crystal; space group; theory; Drude plasma frequency [eV]; root-mean-square Fermi velocity [×10⁵ m/s]; bulk resistivity × electron mean free path [×10⁻¹⁶ Ω m²]; lowest plasma frequency ω_p [eV]; maximum plasma frequency [eV]; resistivity–mean free path product along the best axis [×10⁻¹⁶ Ω m²]
Ba2PdP3; P21/c, no. 14; r2SCAN+rVV10; 1.79; 2.67; 47.9; 1.04; 2.29; 32.3
Y2HfRh5B2; P4/mbm; r2SCAN; 3.49; 5.50; 23.0; 1.96; 5.37; 10.0
Ba6SrCa2; Fmmm, no. 69; r2SCAN; 1.74; 3.09; 53.6; 1.50; 2.12; 36.9
Sr4Ag9In13; P-6m2, no. 187; r2SCAN; 3.73; 5.62; 21.1; 2.91; 4.98; 12.4
CsNb6S8; P-3, no. 147; r2SCAN; 2.19; 5.07; 52.9; 0.51; 3.73; 18.3
Ca2InSn2; P4/mbm, no. 127; r2SCAN; 3.88; 6.09; 21.8; 3.06; 4.23; 20.2
Ca2Pd3AgAs4; P-4m2, no. 115; r2SCAN; 3.84; 6.42; 22.4; 2.69; 4.30; 17.7
MgZn2Al6; C2/m, no. 12; r2SCAN; 9.58; 12.4; 7.06; 8.84; 10.21; 6.25
Ca3Pd2Ag3; P-62m, no. 189; r2SCAN; 5.05; 7.87; 15.7; 4.37; 5.36; 13.4
La4NiZn3; P4/mmm, no. 123; r2SCAN; 3.76; 3.95; 15.2; 3.00; 4.09; 12.9
Y2Ni3Sn5; Cmc21, no. 36; r2SCAN; 2.19; 3.05; 36.4; 1.69; 2.49; 30.5
ZrTiRu; P4/nmm; r2SCAN; 4.01; 3.35; 11.0; 2.68; 4.53; 8.61
Y3Rh2Cu; P4/mmm; r2SCAN; 4.71; 5.23; 12.6; 4.64; 4.75; 11.6
Sr2Rh3CuAs4; P-4m2; r2SCAN; 4.26; 4.92; 14.1; 2.80; 4.82; 11.1
Ag6ZnAl2; C2/c; r2SCAN; 6.86; 11.4; 12.3; 6.51; 7.06; 11.7
TiAgAuIn; I-4m2, no. 119; r2SCAN; 3.48; 4.40; 19.0; 2.58; 3.85; 15.4
Sc2RuAu; P4/mmm; r2SCAN; 5.51; 6.33; 10.9; 5.13; 5.69; 9.96
Ag7Se3F; Cm; r2SCAN; 1.70; 3.85; 69.0; 0.84; 2.10; 44.1
HfTi2Ni4As4; Pm, no. 6; r2SCAN; 0.94; 1.68; 105; 0.68; 1.20; 72.6
Y2RhIrSi2; Pmc21, no. 26; r2SCAN; 2.69; 3.77; 27.2; 2.27; 3.13; 19.6
CaB2C; P42/mbc, no. 135; r2SCAN; 2.15; 2.79; 34.4; 1.43; 2.42; 26.9
La8As3PS4; R-3m; r2SCAN+rVV10; 3.96; 6.75; 22.0; 3.86; 4.15; 20.4
Nb3V3Sb2; R32; r2SCAN; 1.71; 2.13; 39.4; 1.69; 1.75; 38.5
Pt2RhAl; Cmmm, no. 65; r2SCAN; 6.09; 5.60; 7.82; 5.25; 7.13; 5.82
PuSn2I6; C2/m, no. 12; r2SCAN+rVV10; 0.31; 1.33; 890; 0.14; 0.46; 404
Tl2AgNpBr8; P2/m, no. 10; r2SCAN+U; 1.18; 1.94; 76.2; 0.88; 1.62; 45.4
NiPd3Al4; P4/mmm, no. 123; r2SCAN; 7.40; 9.40; 8.59; 6.99; 7.60; 8.09
Fe4CoIr; C2/m, no. 12; r2SCAN; 5.50; 5.45; 10.9; 5.42; 5.62; 10.2
Y6As2P3S; C2/m, no. 12; r2SCAN; 3.33; 7.83; 35.9; 2.90; 3.62; 31.4
Ru2NbGe; I4/mmm, no. 139; r2SCAN; 4.29; 5.05; 13.7; 2.49; 6.53; 5.85
Sc5RuPt4; P4/mmm, no. 123; r2SCAN; 5.79; 7.07; 11.0; 5.59; 6.16; 10.5
Rb3Na2US6; C2/m; r2SCAN+rVV10; 0.79; 0.86; 75.2; 0.71; 0.90; 62.2